Computed values

AuCu₂Sn [Amm2], Li_Cu (site 2 of 3), 6.25% Li-doped by DFT (PBEsol) → density of electronic states g(E) within roughly 0.4 eV on either side of the Fermi level 0.293 states/eV per atom
MAX-phase Ti₂GaN, Pb_Ti, 1/16 substitution by HSE06 hybrid DFT → density of electronic states g(E) within roughly 0.4 eV on either side of the Fermi level 0.322 states/eV per atom